DFT results

rev-vdW-DF2//r²SCAN+rVV10 predicts that the etch step (*O)3Si(OH) + HF(g) + H2O(g) → (*O)2SiF(OH) + *OH + H2O(g) (HF breaking the Si-O back bond, with H2O as the proton's relay) on hydroxylated α-cristobalite SiO$_{2}$(101) with 4.9 single silanols per nm² (1.63 nm² surface cell) (remark: not checked against measurements) has an E$_{coads}$ of both molecules before reaction (negative if bound) of -1.27 eV, an overall reaction energy, separated reactants to separated products of 0.10 eV, a minimum ΔE$_{rxn}$ over the sites sampled (separated reactants → separated products) of -0.40 eV and an energy change from the separated reactants to the products as adsorbed, desorption not included of -0.37 eV.